DFT results

Task: estimate the harmonic transition-state theory on RPBE//rev-vdW-DF2 result for the ligand-loss step on Al/Ir-terminated IrAl(110) (Ir(CH3NC(CH3)NCH2)(CO)2* → Ir(CO)2* + CH3NC(CH3)NCH2*).
Answer: log10 of the forward rate constant in s⁻¹ at 200 °C 5.3, log10 of the forward rate constant in s⁻¹ at 300 °C 6.5, log10 of the forward rate constant in s⁻¹ at 400 °C 7.4 and log10 of the reverse reaction rate per site in s⁻¹ at unit coverages and 300 °C -0.8

Task: estimate the harmonic transition-state theory on optB88-vdW//rev-vdW-DF2 result for the reaction Al(N(CH3)2)(C2H5)* → Al(C2H5)* + N(CH3)2* on Al/Sc-terminated Al3Sc(111) (remark: the same calculation in rev-vdW-DF2 missed its lab check on barriers; the saddle has no imaginary mode on a rigid slab).
Answer: log10 of the forward rate constant in s⁻¹ at 200 °C 6.0, log10 of the forward rate constant in s⁻¹ at 300 °C 7.3, log10 of the forward rate constant in s⁻¹ at 400 °C 8.3 and log10 of the reverse reaction rate per site in s⁻¹ at unit coverages and 300 °C 10.4

Q: What does harmonic transition-state theory on RPBE//rev-vdW-DF2 give for TaBr5(a) → TaBr4(a) + Br(a) on the Si-terminated (10-12) face of TaSi2?
A: The log10 of the forward rate constant in s⁻¹ at 200 °C is 9.1, the log10 of the forward rate constant in s⁻¹ at 300 °C is 9.7, the log10 of the forward rate constant in s⁻¹ at 400 °C is 10.1, the log10 of the reverse reaction rate per site in s⁻¹ at unit coverages and 300 °C is 1.5 and the log10 of the reactive sticking probability at 300 °C is -6.3.

Task: estimate the harmonic transition-state theory on optB88-vdW//rev-vdW-DF2 result for the reaction AlH(CH3)2I* → Al(CH3)2I* + H* on Al-terminated θ-CuAl2(001) (remark: the same calculation in rev-vdW-DF2 missed its lab check on barriers).
Answer: log10 of the forward rate constant in s⁻¹ at 200 °C 8.3, log10 of the forward rate constant in s⁻¹ at 300 °C 9.0, log10 of the forward rate constant in s⁻¹ at 400 °C 9.5 and log10 of the reverse reaction rate per site in s⁻¹ at unit coverages and 300 °C 10.4

Task: estimate the harmonic transition-state theory on RPBE//rev-vdW-DF2 result for CH2CN* → CH2* + CN* over the Si-terminated (011) facet of IrSi (b < a < c) (remark: the barrier may be far too high, as the path may not begin at the reactant's lowest pose).
Answer: log10 of the forward rate constant in s⁻¹ at 200 °C -4.7, log10 of the forward rate constant in s⁻¹ at 300 °C -1.7, log10 of the forward rate constant in s⁻¹ at 400 °C 0.4 and log10 of the reverse reaction rate per site in s⁻¹ at unit coverages and 300 °C 4.7

Task: estimate the harmonic transition-state theory on RPBE//rev-vdW-DF2 result for the reaction Ni(tmeda)Cl2* → Ni(CH3N(CH3)CH2CHN(CH3)CH3)Cl2* + H* on Al/Ni-terminated NiAl(110) (tmeda: tetramethylethylenediamine) (remark: may be bound too weakly, as this method favours another spin).
Answer: log10 of the forward rate constant in s⁻¹ at 200 °C -12.5, log10 of the forward rate constant in s⁻¹ at 300 °C -8.0, log10 of the forward rate constant in s⁻¹ at 400 °C -4.8, log10 of the reverse reaction rate per site in s⁻¹ at unit coverages and 300 °C -6.8 and log10 of the reactive sticking probability at 300 °C -24.4

Task: estimate the harmonic transition-state theory on optB88-vdW//rev-vdW-DF2 result for SiCl2SiCl3* → SiCl3* + SiCl2* on Si-terminated NbSi2(10-12) (remark: the same calculation in rev-vdW-DF2 missed its lab check on barriers; the saddle has no imaginary mode on a rigid slab).
Answer: log10 of the forward rate constant in s⁻¹ at 200 °C 6.8, log10 of the forward rate constant in s⁻¹ at 300 °C 7.8, log10 of the forward rate constant in s⁻¹ at 400 °C 8.5 and log10 of the reverse reaction rate per site in s⁻¹ at unit coverages and 300 °C 4.8

Q: What does harmonic transition-state theory on optB88-vdW//rev-vdW-DF2 give for BH* → B* + H* on Co(0001) (remark: the same calculation in rev-vdW-DF2 missed its lab check on barriers)?
A: The log10 of the forward rate constant in s⁻¹ at 200 °C is 5.8, the log10 of the forward rate constant in s⁻¹ at 300 °C is 7.1, the log10 of the forward rate constant in s⁻¹ at 400 °C is 8.0 and the log10 of the reverse reaction rate per site in s⁻¹ at unit coverages and 300 °C is 10.2.

Q: What does harmonic transition-state theory on r2SCAN+rVV10//rev-vdW-DF2 give for the reaction CHCHCHCHCH* → CHCHCCHCH* + H* on Si-terminated PtSi(011) (axes b < a < c) (remark: the same calculation in rev-vdW-DF2 missed its lab check on barriers)?
A: The log10 of the forward rate constant in s⁻¹ at 200 °C is 4.8, the log10 of the forward rate constant in s⁻¹ at 300 °C is 6.2, the log10 of the forward rate constant in s⁻¹ at 400 °C is 7.1 and the log10 of the reverse reaction rate per site in s⁻¹ at unit coverages and 300 °C is 4.5.

Task: estimate the harmonic transition-state theory on r2SCAN+rVV10//rev-vdW-DF2 result for the surface reaction H2O_ads → OH_ads + H_ads on Mo(110) with 6.2 × 10¹⁴ cm⁻² of preadsorbed Br (lateral cell area: 1.12 nm²) (remark: the same calculation in rev-vdW-DF2 missed its lab check on clean surfaces' barriers).
Answer: log10 of the forward rate constant in s⁻¹ at 200 °C 7.9, log10 of the forward rate constant in s⁻¹ at 300 °C 8.7, log10 of the forward rate constant in s⁻¹ at 400 °C 9.3 and log10 of the reverse reaction rate per site in s⁻¹ at unit coverages and 300 °C -2.5

Q: What does harmonic transition-state theory on optB88-vdW//rev-vdW-DF2 give for CH2NH2(a) → CH2NH(a) + H(a) on the Ir(111) facet (remark: the same calculation in rev-vdW-DF2 missed its lab check on barriers)?
A: The log10 of the forward rate constant in s⁻¹ at 200 °C is 1.6, the log10 of the forward rate constant in s⁻¹ at 300 °C is 3.6, the log10 of the forward rate constant in s⁻¹ at 400 °C is 5.1 and the log10 of the reverse reaction rate per site in s⁻¹ at unit coverages and 300 °C is 4.2.

Q: What does harmonic transition-state theory on rev-vdW-DF2 give for the reaction TiF4* + Si* → TiF3* + SiF* on Si-terminated C49-TiSi2(021) (axes a < c < b) (remark: this method missed its lab check on barriers; DFT didn't follow the whole path)?
A: The log10 of the forward rate constant in s⁻¹ at 200 °C, per site at unit coverages is 8.9, the log10 of the forward rate constant in s⁻¹ at 300 °C, per site at unit coverages is 9.4 and the log10 of the forward rate constant in s⁻¹ at 400 °C, per site at unit coverages is 9.7.

Task: estimate the harmonic transition-state theory on r2SCAN+rVV10//rev-vdW-DF2 result for the reaction NH3* + Cl* → NH2* + HCl* on Al-terminated Al3Ta(110) (remark: the same calculation in rev-vdW-DF2 missed its lab check on barriers; a lower minimum lies just before the saddle).
Answer: log10 of the forward rate constant in s⁻¹ at 200 °C, per site at unit coverages -2.1, log10 of the forward rate constant in s⁻¹ at 300 °C, per site at unit coverages 0.4 and log10 of the forward rate constant in s⁻¹ at 400 °C, per site at unit coverages 2.1

Q: What does harmonic transition-state theory on r2SCAN+rVV10//rev-vdW-DF2 give for MoF5(a) → MoF4(a) + F(a) on the Si-terminated (110) face of Mo3Si (remark: the same calculation in rev-vdW-DF2 missed its lab check on barriers; further bonds break past the saddle)?
A: The log10 of the forward rate constant in s⁻¹ at 200 °C is 10.8, the log10 of the forward rate constant in s⁻¹ at 300 °C is 11.2, the log10 of the forward rate constant in s⁻¹ at 400 °C is 11.5 and the log10 of the reactive sticking probability at 300 °C is 0.0.

Q: What does harmonic transition-state theory on optB88-vdW//rev-vdW-DF2 give for the reaction SiH2OC(CH3)(CHC(CH3)(O))* → SiHOC(CH3)(CHC(CH3)(O))* + H* on Ni/Si-terminated NiSi(010) (axes b < a < c) (remark: the same calculation in rev-vdW-DF2 missed its lab check on barriers)?
A: The log10 of the forward rate constant in s⁻¹ at 200 °C is 12.3, the log10 of the forward rate constant in s⁻¹ at 300 °C is 12.5, the log10 of the forward rate constant in s⁻¹ at 400 °C is 12.6 and the log10 of the reverse reaction rate per site in s⁻¹ at unit coverages and 300 °C is 10.7.

Task: estimate the harmonic transition-state theory on optB88-vdW//rev-vdW-DF2 result for the elementary step cyclo[CH2CH2CHCHCH2CHCHCH]* → cyclo[CH2CHCHCHCH2CHCHCH]* + H* on the Rh(111) surface (remark: the same calculation in rev-vdW-DF2 missed its lab check on barriers).
Answer: log10 of the forward rate constant in s⁻¹ at 200 °C 8.9, log10 of the forward rate constant in s⁻¹ at 300 °C 9.6, log10 of the forward rate constant in s⁻¹ at 400 °C 10.2 and log10 of the reverse reaction rate per site in s⁻¹ at unit coverages and 300 °C 5.7

Task: estimate the harmonic transition-state theory on r2SCAN+rVV10//rev-vdW-DF2 result for the reaction Al(CH3CH(CH3)O)(CH3)2* → Al(CH3)2* + CH3CH(CH3)O* on Al-terminated γ-TiAl(110) (remark: the same calculation in rev-vdW-DF2 missed its lab check on barriers; the slab's lower magnetic state isn't used).
Answer: log10 of the forward rate constant in s⁻¹ at 200 °C 3.8, log10 of the forward rate constant in s⁻¹ at 300 °C 5.5, log10 of the forward rate constant in s⁻¹ at 400 °C 6.7, log10 of the reverse reaction rate per site in s⁻¹ at unit coverages and 300 °C 9.1 and log10 of the reactive sticking probability at 300 °C 0.0

Task: estimate the harmonic transition-state theory on optB88-vdW//rev-vdW-DF2 result for Rh(CH2CHCH2)3_ad → Rh(CH2CHCH2)2(CH2CCH2)_ad + H_ad on RhSi(011) (MnP-type, Si-terminated, axes b < a < c) (remark: the same calculation in rev-vdW-DF2 missed its lab check on barriers).
Answer: log10 of the forward rate constant in s⁻¹ at 200 °C 5.0, log10 of the forward rate constant in s⁻¹ at 300 °C 6.5, log10 of the forward rate constant in s⁻¹ at 400 °C 7.5, log10 of the reverse reaction rate per site in s⁻¹ at unit coverages and 300 °C -3.8 and log10 of the reactive sticking probability at 300 °C -0.1

Q: What does harmonic transition-state theory on r2SCAN+rVV10//rev-vdW-DF2 give for CH3OH(ads) → CH2OH(ads) + H(ads) on CoSi(100) with mixed Co/Si termination (remark: the same calculation in rev-vdW-DF2 missed its lab check on barriers; the slab's lower magnetic state isn't used)?
A: The log10 of the forward rate constant in s⁻¹ at 200 °C is 3.1, the log10 of the forward rate constant in s⁻¹ at 300 °C is 4.8, the log10 of the forward rate constant in s⁻¹ at 400 °C is 6.0, the log10 of the reverse reaction rate per site in s⁻¹ at unit coverages and 300 °C is 7.8 and the log10 of the reactive sticking probability at 300 °C is -3.3.

Task: estimate the harmonic transition-state theory on RPBE//rev-vdW-DF2 result for the reaction Ru(C2H5)Cl3* → RuCl3* + C2H5* on Al-terminated RuAl(100).
Answer: log10 of the forward rate constant in s⁻¹ at 200 °C 0.8, log10 of the forward rate constant in s⁻¹ at 300 °C 3.1 and log10 of the forward rate constant in s⁻¹ at 400 °C 4.7

Task: estimate the harmonic transition-state theory on r2SCAN+rVV10//rev-vdW-DF2 result for the dissociation of Mo((CH3)3CN)(NH2)* into Mo(NH2)* and (CH3)3CN* on Mo/N-terminated β-Mo2N(001) (remark: the same calculation in rev-vdW-DF2 missed its lab check on barriers; the program warned about an electronic state).
Answer: log10 of the forward rate constant in s⁻¹ at 200 °C -4.8, log10 of the forward rate constant in s⁻¹ at 300 °C -1.8 and log10 of the forward rate constant in s⁻¹ at 400 °C 0.4

Task: estimate the harmonic transition-state theory on RPBE//rev-vdW-DF2 result for dissociation of adsorbed NH3 into NH2* and H* on Si-terminated t-MoSi2(112) (tetragonal).
Answer: log10 of the forward rate constant in s⁻¹ at 200 °C 4.0, log10 of the forward rate constant in s⁻¹ at 300 °C 5.5, log10 of the forward rate constant in s⁻¹ at 400 °C 6.5, log10 of the reverse reaction rate per site in s⁻¹ at unit coverages and 300 °C -0.9 and log10 of the reactive sticking probability at 300 °C -5.6

Task: estimate the harmonic transition-state theory on r2SCAN+rVV10//rev-vdW-DF2 result for C–C bond cleavage in star-shaped C4* to give CCC* + C* on the Ru(10-15) surface (star-C4: three bare carbon atoms around a fourth) (remark: the same calculation in rev-vdW-DF2 missed its lab check on barriers).
Answer: log10 of the forward rate constant in s⁻¹ at 200 °C 9.5, log10 of the forward rate constant in s⁻¹ at 300 °C 10.1, log10 of the forward rate constant in s⁻¹ at 400 °C 10.6 and log10 of the reverse reaction rate per site in s⁻¹ at unit coverages and 300 °C -1.1

Task: estimate the harmonic transition-state theory on rev-vdW-DF2 result for the reaction W(Cp)* + H* → W* + CpH* on W(110) (remark: this method missed its lab check on barriers; the saddle is only one stage's, and another may be higher; DFT didn't follow the whole path).
Answer: log10 of the forward rate constant in s⁻¹ at 200 °C, per site at unit coverages -4.1, log10 of the forward rate constant in s⁻¹ at 300 °C, per site at unit coverages -1.3, log10 of the forward rate constant in s⁻¹ at 400 °C, per site at unit coverages 0.6 and log10 of the reverse reaction rate per site in s⁻¹ at unit coverages and 300 °C 4.9

Q: What does harmonic transition-state theory on r2SCAN+rVV10//rev-vdW-DF2 give for SiH2Cl(a) → SiHCl(a) + H(a) on the Ni(111) facet (remark: the same calculation in rev-vdW-DF2 missed its lab check on barriers)?
A: The log10 of the forward rate constant in s⁻¹ at 200 °C is 11.4, the log10 of the forward rate constant in s⁻¹ at 300 °C is 11.7, the log10 of the forward rate constant in s⁻¹ at 400 °C is 12.0 and the log10 of the reverse reaction rate per site in s⁻¹ at unit coverages and 300 °C is 11.7.

Q: What does harmonic transition-state theory on RPBE//rev-vdW-DF2 give for the dissociation step cyclo[C(CH2CH3)(SiH3)CHCHCHCH]_ads → CpEt_ads + SiH3_ads on the NiSi2(111) slab terminated by Si (remark: the reactant is unbound in this method, so this means little)?
A: The log10 of the forward rate constant in s⁻¹ at 200 °C is 6.1, the log10 of the forward rate constant in s⁻¹ at 300 °C is 7.4 and the log10 of the forward rate constant in s⁻¹ at 400 °C is 8.3.

Q: What does harmonic transition-state theory on rev-vdW-DF2 give for the reaction cyclo[CCHCHCHCH]* → cyclo[CCHCCHCH]* + H* on N-terminated ε-TaN(10-11) (remark: this method missed its lab check on barriers)?
A: The log10 of the forward rate constant in s⁻¹ at 200 °C is -2.9, the log10 of the forward rate constant in s⁻¹ at 300 °C is -0.2, the log10 of the forward rate constant in s⁻¹ at 400 °C is 1.7 and the log10 of the reverse reaction rate per site in s⁻¹ at unit coverages and 300 °C is 0.6.

Task: estimate the harmonic transition-state theory on optB88-vdW//rev-vdW-DF2 result for the reaction HF* → F* + H* on Si-terminated Mo5Si3(110) (remark: the same calculation in rev-vdW-DF2 missed its lab check on barriers).
Answer: log10 of the forward rate constant in s⁻¹ at 200 °C 9.4, log10 of the forward rate constant in s⁻¹ at 300 °C 9.7, log10 of the forward rate constant in s⁻¹ at 400 °C 10.0, log10 of the reverse reaction rate per site in s⁻¹ at unit coverages and 300 °C -2.2 and log10 of the reactive sticking probability at 300 °C -2.2

Task: estimate the harmonic transition-state theory on optB88-vdW//rev-vdW-DF2 result for the reaction HCOOH* → HCO* + OH* on Cu(111) (remark: the same calculation in rev-vdW-DF2 missed its lab check on barriers).
Answer: log10 of the forward rate constant in s⁻¹ at 200 °C -1.1, log10 of the forward rate constant in s⁻¹ at 300 °C 1.2, log10 of the forward rate constant in s⁻¹ at 400 °C 2.8, log10 of the reverse reaction rate per site in s⁻¹ at unit coverages and 300 °C 8.3 and log10 of the reactive sticking probability at 300 °C -10.9

Q: What does harmonic transition-state theory on r2SCAN+rVV10//rev-vdW-DF2 give for the reaction Ti(NH2)CpCl3* → TiCpCl3* + NH2* on N/Ti-terminated TiN(100) (remark: the same calculation in rev-vdW-DF2 missed its lab check on barriers)?
A: The log10 of the forward rate constant in s⁻¹ at 200 °C is -1.3, the log10 of the forward rate constant in s⁻¹ at 300 °C is 1.3, the log10 of the forward rate constant in s⁻¹ at 400 °C is 3.1 and the log10 of the reverse reaction rate per site in s⁻¹ at unit coverages and 300 °C is 9.6.

Q: What does harmonic transition-state theory on RPBE//rev-vdW-DF2 give for SiC(ads) → C(ads) + Si(ads) on CoAl(110) with Al/Co termination?
A: The log10 of the forward rate constant in s⁻¹ at 200 °C is 8.6, the log10 of the forward rate constant in s⁻¹ at 300 °C is 9.3, the log10 of the forward rate constant in s⁻¹ at 400 °C is 9.9 and the log10 of the reverse reaction rate per site in s⁻¹ at unit coverages and 300 °C is 5.2.

Q: What does harmonic transition-state theory on rev-vdW-DF2 give for the reaction Zr(CH3NCH2)(N(CH3)2)* → Zr(N(CH3)2)* + CH3NCH2* on Si-terminated ZrSi2(021) (axes c < a < b) (remark: this method missed its lab check on barriers; the saddle has no imaginary mode on a rigid slab)?
A: The log10 of the forward rate constant in s⁻¹ at 200 °C is 1.1, the log10 of the forward rate constant in s⁻¹ at 300 °C is 3.2, the log10 of the forward rate constant in s⁻¹ at 400 °C is 4.7 and the log10 of the reverse reaction rate per site in s⁻¹ at unit coverages and 300 °C is 4.2.